Simulation summary

[r2SCAN+SOC] L12 TaCo3 (Pm-3m), W substituting for Ta, 25% W: electronic density of states near the Fermi level (within about 0.4 eV) = 0.778 states/eV per atom